HfTiAl (space group P63/mmc) was studied in DFT-r2SCAN, where its E_f equals -0.34 eV atom⁻¹.

beta-zinc pyrovanadate was studied in DFT-PBEsol, where its E_f equals -2.05 eV atom⁻¹.

Within DFT-r2SCAN, Pd6Th3As5 (space group Pmmn, #59) is found to have an E_f of -0.99 eV atom⁻¹.

Zn2Nb4C (space group Fd-3m, #227) was studied in DFT-r2SCAN, where its E_f equals -0.29 eV atom⁻¹.

MoSi2-type FeAl2 (space group I4/mmm) (no spin) was studied in DFT-r2SCAN, where its E_f equals -0.25 eV atom⁻¹. Measurements on FeAl2 (P-1) find a formation enthalpy of -81.59 kJ/mol (298 K).

Within DFT-r2SCAN, Li3GaF6 (space group R3) is found to have an E_f of -3.09 eV atom⁻¹.

Within DFT-r2SCAN, CsHoSiS4 (space group P212121) is found to have an E_f of -1.67 eV atom⁻¹.

Within r2SCAN+rVV10, chalcopyrite magnesium silicon arsenide (space group I-42d, #122) is found to have an E_f of -0.41 eV atom⁻¹.